[DFT-HSE06] low quartz (SiO₂), complex formed by a substitutional Zr impurity at the Si site and a substitutional Sn impurity at the Si site, charge +1, spin 1/2, about C1 symmetry, nucleus: O with 1 Si at 1.61 Å and 1 Zr at 1.89 Å, 2.55 Å from the atom with the most spin: net p spin on the atom (in its PAW sphere) = 0.029 electrons
[DFT-HSE06] sapphire (Al₂O₃), complex formed by a substitutional Si impurity at the Al site and a substitutional Cl impurity at the O site, charge -1, spin 1/2, about C1 symmetry, nucleus: O with 4 Al at 1.87 to 1.98 Å, 2.72 Å from the atom with the most spin: net p spin on the atom (in its PAW sphere) = 0.013 electrons
[DFT-HSE06] polar orthorhombic HfO₂ in Pca2₁, complex formed by a substitutional Y impurity at the Hf site and a substitutional F impurity at the O site, charge -1, spin 1/2, on the O site with 3 Hf at a mean 2.10 Å, about C1 symmetry, nucleus: O with 4 Hf at 2.12 to 2.21 Å, 2.13 Å from the atom with the most spin (remark: this charge is never the stable one; the electron may be partly the host's own): net p spin on the atom (in its PAW sphere) = 0.025 electrons
[DFT-HSE06] AlN, complex formed by a H interstitial defect and a substitutional Zr impurity at the Al site, charge +1, spin 1/2, about Cs symmetry, nucleus: N with 4 Al at 1.89 to 1.90 Å, 2.29 Å from the atom with the most spin (remark: this charge is never the stable one): net p spin on the atom (in its PAW sphere) = 0.046 electrons
[DFT-HSE06] ordered Hf₀.₅Zr₀.₅O₂ in Pc, substitutional Sc impurity at the Hf site, polar orthorhombic phase, Hf and Zr in alternate (001) planes, charge 0, spin 1/2, about C1 symmetry, nucleus: O with 1 Sc at 2.16 Å, 1 Hf at 2.25 Å and 1 Zr at 2.27 Å, with the most spin (remark: a lower, rearranged state exists): net p spin on the atom (in its PAW sphere) = 0.662 electrons
[DFT-HSE06] β-Ga₂O₃, complex formed by an O vacancy and a substitutional Ca impurity at the Ga site, charge 0, spin 1/2, on the O site with 3 Ga at a mean 1.91 Å and the Ga site with 6 O at a mean 2.00 Å, about C1 symmetry, nucleus: O with 3 Ga at 1.85 to 1.97 Å, 1.85 Å from the atom with the most spin (remark: this charge is never the stable one): net p spin on the atom (in its PAW sphere) = 0.053 electrons
[DFT-HSE06] monoclinic ZrO₂, complex formed by a native O interstitial and a substitutional Nb impurity at the Zr site, charge 0, spin 1/2, about C1 symmetry, nucleus: O with 3 Zr at 2.06 to 2.12 Å, 4.41 Å from the atom with the most spin (remark: this charge is never the stable one): net p spin on the atom (in its PAW sphere) = 0.014 electrons
[DFT-HSE06] GaN, complex formed by a N vacancy and a substitutional Sc impurity at the Ga site, charge +2, spin 1/2, about Cs symmetry, nucleus: N with 4 Ga at 1.90 to 1.98 Å, 3.73 Å from the atom with the most spin, mean of 4 alike: net p spin on the atom (in its PAW sphere) = 0.022 electrons
[DFT-HSE06] MgO, substitutional Li impurity at the Mg site, charge +1, spin 1, about Cs symmetry, nucleus: O with 5 Mg at 2.07 to 2.11 Å and 1 Li at 2.09 Å, 2.97 Å from the atom with the most spin (remark: HSE06, which gave the structure, may spread the hole too far): net p spin on the atom (in its PAW sphere) = 0.083 electrons
[DFT-HSE06] h-BN, complex formed by a B-on-N antisite and a substitutional Al impurity at the B site, at the measured lattice, charge -1, spin 1/2, about Cs symmetry, nucleus: N with 2 B at 1.41 Å and 1 Al at 1.77 Å, 3.13 Å from the atom with the most spin, mean of 2 alike: net p spin on the atom (in its PAW sphere) = 0.010 electrons